Computed values

FeIrO4 in I41md / r2SCAN+U / magnetization M 0.0 μB per atom
holmium chromium carbide (Ho$_2$Cr$_2$C$_3$) in C2/m, no. 12 / r2SCAN (remark: 4f moments left out) / magnetization M 0.0 μB per atom